DFT results

CaCuSi3 (I4mm) | r²SCAN | formation energy per atom: -0.27 eV atom⁻¹
NaAgHgGeSSe₃ (P1), (010) in-plane biaxial strain of -1% | HSE06 (remark: without LO-TO splitting) | highest phonon wavenumber at q = 0 (without LO–TO splitting): 371 cm-1
B₂Al₄AsSb₅ (P3m1), under +2.25% shear between [0001] and [1-100] | r²SCAN | strain-induced change in total energy: 1.322 meV atom⁻¹ | τ_shear: 0.776 GPa
Y3CuGa2Al3 (P-62m) | HSE06 | theoretical band gap: 0.00 eV
In₂AlGaN₃Sb (Cm) | PBEsol | VRH shear modulus G: 25.22 GPa | isotropic Young's modulus in the Voigt–Reuss–Hill (VRH) scheme: 63.80 GPa | isotropic Poisson ratio (VRH): 0.265 | isotropic aggregate VP: 3.732 km/s | polycrystalline transverse sound velocity: 2.112 km/s | θD from the mean sound velocity: 266.9 K
In2BNP2 (Cm), -2.25% uniaxial strain along [001] | HSE06 | theoretical band gap: 0.56 eV
ordered Hf₀.₅Ti₁.₅Zn (P4mm) | r²SCAN | average volume per atom: 16.9 Å³/atom
BaSrSn (P4/nmm) | PBEsol | formation energy per atom: -0.63 eV atom⁻¹
HfPd₅Zn intermetallic (P4/mmm), in the NbPd₅Zn lattice | r²SCAN | average nearest-neighbor distance ⟨dNN⟩: 2.583 angstrom | average nearest-neighbor distance at the 12-coordinate Hf site: 2.786 angstrom
AlSi₃C₃N (Pm) | LDA (remark: doubtful: it includes the strain energy of another functional's geometry) | formation energy per atom: -0.56 eV atom⁻¹
scandium copper gallium oxide (ScCu₃Ga₂O₆) (P-3m1) | GW (G0W0 from PBEsol) | theoretical minimum direct band gap: 2.979 eV
Sc₂ZnGa intermetallic (P4/mmm) | PBEsol | incompressibility: 86 GPa
gold boride (Au₂B) (Pnnm) | HISS | average volume per atom: 15.3 Å³/atom
vanadium gallium oxide (V₃GaO₈) (Cm), -3.6% [010] uniaxial strain | r²SCAN | total magnetic moment per atom: 0.17 μ_B/atom
PdGaSn intermetallic (F-43m) | r²SCAN+D3(BJ)-ATM | formation energy per atom: -0.40 eV atom⁻¹
LiSc2NbO6 (R3) | SevenNet-0+D3(BJ) (machine-learned potential) | formation energy per atom: -3.08 eV atom⁻¹
SrMg2P2 (P-3m1), +1.6% uniaxial strain along [0001] | HSE06 | theoretical minimum direct band gap: 2.884 eV
AgGaSe2 (P-4m2), +0.8% uniaxial strain along [110] | HSE12 | theoretical band gap: 1.24 eV [experiment: unstrained AgGaSe2 (I-42d): band gap = 1.8 eV]
CrAu₄ intermetallic (C2/m), (001) in-plane biaxial strain of +1.5% | PBEsol | a: 9.201 angstrom | unit cell dimension b: 4.037 angstrom | unit cell dimension c: 6.408 angstrom | mass density: 16.76 g/cm^3 | average nearest-neighbor distance ⟨dNN⟩: 2.827 angstrom | shortest Cr–X distance (X in the first shell): 2.831 angstrom
ordered Si₀.₅Sn₀.₅ (Pmm2) | HSE06 | theoretical band gap: 0.86 eV
Pt4Al (I4/m) | EAM (force field) | average volume per atom: 15.0 Å³/atom
NH₄At (P-43m) | PBEsol | static k value: 7.7
Si₂CGe (P-4m2), pressure: 5 GPa | PET-MAD-S 1.6 (machine-learned potential) | average volume per atom: 14.4 Å³/atom
InGa4P3As2 (I-4m2) | GFN1-xTB (tight binding) | elastic modulus C44: 34.92 GPa | isotropic Poisson ratio (VRH): 0.298 | HV (empirical estimate): 4.612 GPa | isotropic aggregate VP: 4.857 km/s | polycrystalline transverse sound velocity: 2.607 km/s | θD from the mean sound velocity: 302.5 K